Calculated properties

## ordered MgPbSe1.5Te0.5 (P1)
MS1 results
remark: doubtful: it includes the strain energy of another functional's geometry
energy of formation: -0.8 eV per atom

## Pb2Ti3O8(110) slab (C2/m), film 16.0 angstroms in thickness
LDA+U results
electron affinity: 3.0 eV

## ScZr5Rh6(010) slab (Cmmm), film 13.8 angstroms in thickness
r2SCAN+SOC results
work function: 4.0 eV

## TiTaIn2(110) slab (P4/mmm), film 8.3 angstroms in thickness
r2SCAN results
mean distance to the nearest neighbour: 2.907 Å
distance between the film's outermost nuclei: 6.660 Å
shortest distance between two atoms: 2.790 Å

## ordered Ga0.125Al0.875As (Pmm2)
SevenNet-l3i5 (machine-learned potential) results
energy of formation: -0.5 eV per atom

## MgCd6Se6Te (R3m), neutral tellurium self-interstitial, supercell size: 42 atoms
HISS results
calculated widest gap near the Fermi level: 1.587 eV
calculated gap between filled and empty levels: 1.587 eV

## Hg3PI3 (Pm), thallium on the mercury site (2-fold site), substituted fraction x = 1/12
B3PW91 results
calculated gap between filled and empty levels: 1.061 eV
net spin moment of the cell: 1 μB
largest spin moment on one atom: 0.222 μB

## MgHN(110) slab (Ama2), film 7.0 angstroms in thickness
PBEsol results
electron affinity: 2.5 eV